At the DFT-r2SCAN level, La_Ca in tetragonal Pd6NbCa (P4/mmm, tetragonal) (1 in every 4 substituted) shows an electronic DOS in a window of about ±0.4 eV centered on the Fermi energy of 0.242 states/eV per atom.
At the PET-OMat-S (machine-learned potential) level, v_Sn^{0} in tetragonal SnSr2Sb2 (P4/mbm, tetragonal) (30-atom supercell, elemental reference states) shows an E_f of 0.17 eV.
According to DFT-r2SCAN, an orthorhombic VAgK2Se4(100) slab (Fddd, orthorhombic) (film 5.9 angstroms in thickness) has a magnetic moment of 0.12 μB/atom.
At the DFT-HSE06 level, a (001) film of SnTa (thickness ≈ 11 Å) shows a work function φ of 4.05 eV.
According to r2SCAN+rVV10, v_P^{0} in trigonal SiP (silicon monophosphide) (P-3m1, trigonal) (36-site supercell) has a highest spin moment of any atom of 0.088 Bohr magnetons.
At the DFT-r2SCAN level, triclinic AlAu8Pd2 (P-1, triclinic) shows an electronic DOS in a window of about ±0.4 eV centered on the Fermi energy of 0.340 states/eV per atom.
At the DFT-PBEsol level, hexagonal PdSc6Si2 (P-62m, hexagonal) shows a lowest ω_opt(Γ) (< 0 if imaginary) of 67.97 cm^-1.
According to DFT-PBEsol, a (10-10) film of Cu7Zn2 (about 12 Å thick, with Ni for the outermost Cu) has a work function φ of 4.78 eV.
According to DFT-PBEsol, an orthorhombic La3PAs2(010) slab (Immm, orthorhombic) (film 12.1 angstroms in thickness) has an E_surf of 0.66 J m⁻².
According to DFT-PBEsol, Cd substituting for In in La4AuAg2In (R-3m) (1 in 4) has an electronic DOS in a window of about ±0.4 eV centered on the Fermi energy of 0.968 states/eV per atom.
According to mBEEF, a (010) film of Mg2CuNiGe2 (about 12 Å thick ({001} on the underlying tetragonal axes), with Cd for the outermost Mg) has an electronic DOS in a window of about ±0.2 eV centered on the Fermi energy of 0.510 states/eV per atom.
According to BEEF-vdW, a neutral Sb vacancy in MnNi5Sb (P4/mmm) (28-atom cell, from the pure elements) (remark: doubtful: it includes the strain energy of another functional's geometry) has an E_f of 2.70 eV.
According to DFT-HSE06, a trigonal Cu2LaSrAs2(11-20) slab (P-3m1, trigonal) (film 4.2 angstroms in thickness) has an electronic DOS in a window of about ±0.2 eV centered on the Fermi energy of 0.730 states/eV per atom.
According to DFT-r2SCAN, a neutral Ag-on-Li antisite in LiIr2AgO6 (R3) (40-atom cell, from the pure elements) (remark: doubtful: it includes the strain energy of another functional's geometry) has an E_f of 4.01 eV.
According to WC, the (010) surface of Ag2CuZn3 (Cmmm) (6.3 Å film) has an electronic DOS in a window of about ±0.2 eV centered on the Fermi energy of 0.398 states/eV per atom.
At the DFT-r2SCAN level, the (010) surface of CrPt5 (Cmmm) (17.5 Å film) shows a nearest-neighbor distance averaged over all atoms of 2.704 Å, a geometric slab thickness excluding atomic radii of 15.50 Å and a shortest interatomic distance d_min of 2.661 Å.
According to DFT-PBEsol, hexagonal BiInAu (P6_3mc, hexagonal) has an electronic DOS in a window of about ±0.2 eV centered on the Fermi energy of 0.461 states/eV per atom.
At the DFT-PBEsol level, monoclinic Sn2GeSiO8 (C2, monoclinic) shows a unit-cell parameter a of 7.016 Å, a length of lattice vector b of 7.009 Å and a cell parameter along the c axis of 7.676 Å.
At the SevenNet-0 (machine-learned potential) level, Hf4Ni3P8 (P-4m2) shows a formation enthalpy of -0.92 eV per atom.
At the DFT-HSE06 level, a rhombohedral Sn4CuPd2(10-11) slab (R-3m, rhombohedral) (film 11.0 angstroms in thickness) (remark: doubtful: it includes the strain energy of another functional's geometry) shows an E_surf of 0.69 J m⁻².
According to DFT-r2SCAN, tetragonal Cd2SeTe (I-42d, tetragonal) has a unit-cell parameter a of 6.349 Å and a cell parameter along the c axis of 12.68 Å.
At the SevenNet-l3i5 (machine-learned potential) level, orthorhombic MnMo5Nb6 (Immm, orthorhombic) shows a lowest ω_opt(Γ) (< 0 if imaginary) of 82.13 cm^-1.
At the HISS+SOC level, a (100) film of SrTiN2 (about 10 Å thick, with Ge for the outermost Ti) shows an ionization potential of 4.74 eV.
According to DFT-HSE06, orthorhombic Ga8S8TeSe3 (Pmm2, orthorhombic) has a calculated energy band gap of 3.10 eV.